DFT results

| compound | space group | case | functional | result |
|---|---|---|---|---|
| Mo1 Se2 Te2 V1 | P3m1, No. 156 | - | r²SCAN+rVV10 | cell volume per atom 23 Å3/atom |
| LuScMn2Ru2Si2Ge2 | C222 | 1 + 1 superlattice | MACE-MPA-0 (machine-learned potential) | heat of formation -0.6 eV/atom |
| C4 Fe2 La1 Y1 | P1, No. 1 | 2 + 2 superlattice | DFT (r2SCAN) | electronic density of states near the Fermi level (within about 0.4 eV) 0.400 states/eV per atom; spin polarisation in the vicinity of the Fermi level -44.33 %; max. atomic spin moment ms 1.684 μB |
| ZnSnTe2 | R-3m | 1 + 1 superlattice | PET-OMat-S (machine-learned potential) | cell volume per atom 28 Å3/atom |